Formula & Symmetry & Case & Theory & Remark & Result & measured \\
\hline
KCuTe & P-6m2 & neutral K interstitial, 24-atom cell, from the pure elements & PET-OMat-S (machine-learned potential) & - & defect formation enthalpy ΔH$_{f}$ 1.3 eV & - \\
ordered HfS$_{0.25}$Se$_{0.75}$Te & Pm, monoclinic & neutral S-on-Te antisite defect (STe) (site 4 of 4), supercell size: 24 atoms, reference: pure elements & DFT-LDA & doubtful: it includes the strain energy of another functional's geometry & defect formation enthalpy ΔH$_{f}$ -1.2 eV & - \\
ordered In$_{0.25}$Ga$_{0.75}$Se$_{0.75}$S$_{0.25}$ & - & neutral Ga-on-In antisite defect (GaIn) in a sheet, periodic cell with 32 atoms & HSE06 hybrid DFT & - & E$_{vac}$ − E$_{VBM}$ 6.4 eV & - \\
Fe3Pt2Ni7 & P-4m2 & - & OFR2 & doubtful: it includes the strain energy of another functional's geometry & ΔE$_{f}$ -0.1 eV/atom & - \\
ordered RhZn$_{2}$Ge$_{0.5}$Si$_{0.5}$ & P$\bar{6}$m2, hexagonal & - & r2SCAN+SOC & - & calculated bandgap 0.0 eV & - \\
Ni$_{4}$Pd$_{4}$Rh(110) surface & I4/mmm, tetragonal & film 11.2 angstroms in thickness & WC & - & work function φ 4.9 eV & - \\
AgSb$_{5}$Sn$_{4}$ & I4/mmm, tetragonal & neutral Sb-site vacancy (VSb) (next to 4 Ag and 2 Sn), supercell size: 50 atoms, reference: pure elements & r2SCAN meta-GGA & doubtful: the cells may differ in a second way, such as a distortion that only some of them made, so their differences needn't come from the stated change & defect formation enthalpy ΔH$_{f}$ 0.1 eV & - \\
Co$_{4}$Ni$_{3}$ & Immm, orthorhombic & - & DFT (PBEsol) & - & softest optical mode frequency at q = 0 (negative if unstable) 92.98 cm^-1 & - \\
RbTlIn2I4 & P2/m & Hg substituting for Tl, 1 in 4 & r2SCAN meta-GGA & - & a 8.741 Å; length of lattice vector b 5.047 Å; lattice parameter c 8.588 Å; average distance from the impurity site to the 6 nearest atoms 3.839 Å; change in cell volume per atom -0.650 % & - \\
AuIr$_{5}$Zn$_{6}$ & Immm, orthorhombic & - & EV93 & - & average DOS within approximately ±0.4 eV of the Fermi level 0.524 states/eV per atom & - \\
AgLa$_{8}$Sn$_{2}$(100) surface & C2/m, monoclinic & film 9.4 angstroms in thickness & r2SCAN+rVV10 & - & calculated bandgap 0.0 eV & - \\
AuPd$_{2}$Y$_{2}$(100) surface & P4/mbm, tetragonal & film 7.4 angstroms in thickness & r2SCAN meta-GGA & - & average nearest-neighbor distance ⟨d$_{NN}$⟩ 2.797 Å; distance between the top and bottom atomic planes of the slab 6.195 Å; shortest nearest-neighbor distance 2.739 Å & - \\
Ta$_{2}$Ti(110) surface & I4/mmm, tetragonal & film 9.3 angstroms in thickness & EAM (force field) & - & surface energy per unit area 1.8 J/m2 & - \\
LaPtNi2Pd2 & Cmmm & - & SG4 & - & average DOS within approximately ±0.4 eV of the Fermi level 0.965 states/eV per atom; modulus of rigidity (Hill average) 70.24 GPa; E$_{VRH}$ 184.2 GPa; isotropic Poisson ratio (VRH) 0.311; longitudinal wave velocity of the polycrystalline aggregate 4.770 km s⁻¹; transverse elastic wave velocity in the polycrystal 2.498 km s⁻¹ & - \\
Pt$_{2}$S$_{5}$SeTi & P3m1, trigonal & - & HSE06+D3(BJ) & - & calculated max. energy gap near E$_{F}$ 0.599 eV; calculated ε(lowest unoccupied) − ε(highest occupied) 0.599 eV & - \\
AuCu$_{8}$Ni$_{2}$ & - & (001)-oriented film, ≈11-Å-thick layer with the outermost Cu substituted by Ag, indices in the ordered crystal's lattice basis & DFT (PBEsol) & - & work function φ 4.4 eV & - \\
AuCu$_{2}$In$_{4}$ & - & (100)-oriented film, ≈11-Å-thick layer with the outermost In substituted by Cd, indices in the ordered crystal's lattice basis & HSE06 hybrid DFT & - & calculated bandgap 0.0 eV & - \\
Li2RaSnSe4 & I-42m & - & PET-MAD-S 1.6 (machine-learned potential) & - & volume 29 A^3/atom & - \\
Cu$_{2}$HfS$_{2}$Se(001) surface & C2/m, monoclinic & film 13.3 angstroms in thickness & DFT (PBEsol) & - & electron affinity 4.0 eV & - \\
Al$_{3}$Cr & - & (0001)-oriented film, ca. 9 Å thick & DFT-LDA & - & magnetic moment per atom 0.4 μ_B/atom & - \\
Co$_{2}$La$_{2}$Mg & Immm, orthorhombic & - & r2SCAN+rVV10 & - & average DOS within approximately ±0.2 eV of the Fermi level 0.639 states/eV per atom & - \\
ilmenite-type O$_{3}$TiZn & - & Pb on the Ti site (PbTi), 1 out of 8 & TPSSh & - & calculated max. energy gap near E$_{F}$ 3.479 eV; calculated ε(lowest unoccupied) − ε(highest occupied) 3.479 eV & undoped O3TiZn (R-3): band gap 3.1 eV \\
CaHfLa$_{2}$O$_{6}$ & R3, rhombohedral & Sb on the Hf site (SbHf), 1 out of 4 & HSE06 hybrid DFT & - & calculated max. energy gap near E$_{F}$ 2.871 eV; calculated ε(lowest unoccupied) − ε(highest occupied) 1.205 eV; M$_{tot}$ per cell 1 Bohr magnetons; maximum site-projected spin moment 0.192 Bohr magnetons & - \\
AlCu$_{3}$Ti$_{2}$(10$\bar{1}$0) surface & P6$_{3}$/mmc, hexagonal & film 12.8 angstroms in thickness & r2SCAN meta-GGA & - & magnetic moment per atom 0.5 μ_B/atom & - \\